| crystal | case | functional | remark | log10 of an upper bound on the high-pressure rate constant in s⁻¹ (200 °C) | log10 of an upper bound on the high-pressure rate constant in s⁻¹ (300 °C) | log10 of an upper bound on the high-pressure rate constant in s⁻¹ (400 °C) |
|---|---|---|---|---|---|---|
| gas-phase reaction Zr(OMe)3(OSiMe3) → Zr(OMe)3 + OSiMe3 | - | a collision-limit estimate on r2SCAN-D4//PBE0-D3(BJ) | not checked against measurements | -37.6 | -27.4 | -20.2 |
| gas-phase reaction NbF4(hmds) → NbF4 + hmds | hmds: bis(trimethylsilyl)amido | a collision-limit estimate on r2SCAN-D4//PBE0-D3(BJ) | not checked against measurements | -19.9 | -12.7 | -7.7 |
| gas-phase reaction ZnCl(hmds) → ZnCl + hmds | hmds: bis(trimethylsilyl)amido | a collision-limit estimate on PBE0-D3(BJ) | not checked against measurements | -21.0 | -13.9 | -9.0 |
| the gas-phase reaction AlH2(OH) → AlH(OH) + H | - | a collision-limit estimate on ωB97M-V//PBE0-D3(BJ) | not checked against measurements | -23.0 | -16.1 | -11.2 |
| the gas-phase reaction TiCp(OH)3 → TiCp(OH)2 + OH | - | a collision-limit estimate on PBE0-D3(BJ) | not checked against measurements | -23.4 | -16.2 | -11.2 |
| gas-phase reaction [Cu(iPr-fmd)]2 → 2 Cu(iPr-fmd) | iPr-fmd: N,N'-diisopropylformamidinato | a collision-limit estimate on r2SCAN-D4//PBE0-D3(BJ) | not checked against measurements; the functionals disagree widely | -34.9 | -25.1 | -18.3 |
| gas-phase reaction SiHF3 → SiF3 + H | - | a collision-limit estimate on ωB97M(2)//PBE0-D3(BJ) | not checked against measurements | -29.4 | -21.3 | -15.6 |
| gas-phase reaction ZrH4 → ZrH3 + H | - | a collision-limit estimate on CCSD(T)//PBE0-D3(BJ) | not checked against measurements | -16.6 | -10.7 | -6.6 |
| the gas-phase reaction BH2(OMe) → BH2 + OMe | - | a collision-limit estimate on CCSD(T)//PBE0-D3(BJ) | not checked against measurements | -46.3 | -34.9 | -27.0 |
| gas-phase reaction [ZnMeBr]2 → 2 ZnMeBr | - | a collision-limit estimate on ωB97M-V//PBE0-D3(BJ) | not checked against measurements | 9.1 | 10.4 | 11.2 |
| gas-phase reaction SnF2(OH)2 → SnF(OH)2 + F | - | a collision-limit estimate on r2SCAN-D4//PBE0-D3(BJ) | not checked against measurements | -32.6 | -24.0 | -17.9 |
| gas-phase reaction [InCl2I]2 → 2 InCl2I | - | a collision-limit estimate on CCSD(T)//PBE0-D3(BJ) | not checked against measurements | 5.4 | 7.8 | 9.5 |
| gas-phase reaction Zn(NCO)2 → Zn(NCO) + NCO | - | a collision-limit estimate on PBE0-D3(BJ) | not checked against measurements | -27.8 | -19.7 | -14.0 |
| gas-phase reaction Y(NMe2)3 → Y(NMe2)2 + NMe2 | - | a collision-limit estimate on ωB97M-V//PBE0-D3(BJ) | not checked against measurements | -18.8 | -12.1 | -7.4 |
| gas-phase reaction InMe2(dmp) → InMe2 + dmp | dmp: 3-dimethylaminopropyl | a collision-limit estimate on PBE0-D3(BJ) | not checked against measurements | -12.1 | -6.3 | -2.3 |
| gas-phase reaction SrCl2 → SrCl + Cl | - | a collision-limit estimate on CCSD(T)//PBE0-D3(BJ) | not checked against measurements | -35.7 | -26.7 | -20.4 |
| the gas-phase reaction Zr(NHMe)(NMe2)3 → Zr(NMe2)3 + NHMe | - | a collision-limit estimate on ωB97M-V//PBE0-D3(BJ) | not checked against measurements | -24.3 | -16.8 | -11.6 |
| gas-phase reaction InH2(NEt2) → InH(NEt2) + H | - | a collision-limit estimate on PBE0-D3(BJ) | not checked against measurements | -14.9 | -9.4 | -5.5 |
| gas-phase reaction ZnCl2(NH2Me) → ZnCl2 + MeNH2 | - | a collision-limit estimate on CCSD(T)//PBE0-D3(BJ) | not checked against measurements | 5.2 | 7.1 | 8.5 |
| gas-phase reaction Hf(NH2)4 → Hf(NH2)3 + NH2 | - | a collision-limit estimate on r2SCAN-D4//PBE0-D3(BJ) | not checked against measurements | -28.1 | -20.1 | -14.5 |
| gas-phase reaction [ZnMe(NMe2)]2 → 2 ZnMe(NMe2) | - | a collision-limit estimate on CCSD(T)//PBE0-D3(BJ) | not checked against measurements | 2.7 | 5.5 | 7.4 |
| gas-phase reaction PdMe2(PMe3)2 → PdMe(PMe3)2 + Me | - | a collision-limit estimate on PBE0-D3(BJ) | not checked against measurements | -5.1 | -0.9 | 2.1 |
| gas-phase reaction Zr(SiMe3)(NMe2)3 → Zr(NMe2)3 + SiMe3 | - | a collision-limit estimate on CCSD(T)//PBE0-D3(BJ) | not checked against measurements | -10.0 | -4.8 | -1.2 |
| the gas-phase reaction SbMe2(NCO) → SbMe2 + NCO | - | a collision-limit estimate on r2SCAN-D4//PBE0-D3(BJ) | not checked against measurements | -18.3 | -11.9 | -7.5 |